Calculated properties

According to binary-encounter-Bethe (BEB) theory on G0W0 levels//ωB97X-D3(BJ), gaseous MoHF3 (name: trifluorohydridomolybdenum) (remark: not checked against measurements) has a maximum total ionisation cross section by electron impact of 8.60 Å² and an electron energy at the ionization cross section maximum of 102 eV.
At the DD-r2SCAN level, the Sb_{Ge}–P_{Ge} pair in germanium (net spin moment: 1 μB for charge +1, 0 μB for charge 0) (remark: one charge is never the lowest (negative U); it has rearranged away from the named sites; the pair isn't bound at some charges; one vibration describes it poorly; such values missed their lab check) shows an effective vibrational energy ħΩ of the charge +1 state along the +1/0 configuration coordinate of 16 meV and an effective vibrational energy ħΩ of the charge 0 state along the +1/0 configuration coordinate of 18 meV.
At the LC-ωPBE-D3(BJ)/SMD//B3LYP-D4 with no outer waters level, the aqueous conversion of [Ce(H3SiO4)2(H2O)6]⁺ (square antiprismatic, doublet, ligand bound by 2 O, protonated at O ×6) to [Ce(H3SiO4)2(H2O)4]⁺ (octahedral, doublet, ligand bound by 2 O, protonated at O ×6) (balanced by liquid water; ligand, in any protonation state: silicate) (remark: not checked against measurements) shows a standard Gibbs free energy change at 25 °C of 2.2 kJ mol⁻¹.
At the ωB97M-V//r2SCAN+rVV10 level, the etch reaction 1/2 Ga2O3(s) + 3 Hdmae(g) → Ga(dmae)3(g) + 1.5 H2O(g) (dmae = 2-dimethylaminoethoxide) of bulk Ga2O3 crystal in C2/m (remark: only r2SCAN+rVV10 has a lab check's verdict) shows a total reaction energy per atom removed of 0.43 eV.